First-principles data

- cubic AuNi3O (Pm-3m, No. 221): SOGGA volume 11.0 Å³/atom
- Pt2Ni2Ru3Rh (I4mm): r²SCAN density of states within about 0.2 eV of the Fermi level 1.190 states/eV per atom